Computed values

According to RPBE on rescaled rev-vdW-DF2 geometries, outward diffusion of B at the TiN(100) surface (1.4 B atoms/nm², from its most stable site up to 2.15 Å deep to that on the surface) (remark: not checked against measurements; magnetic, but relaxed without spin; the highest saddle may be that of a move along the surface; the saddle leads to a state with a displaced host atom) has an overall classical barrier height (ZPE excluded) of 0.30 eV.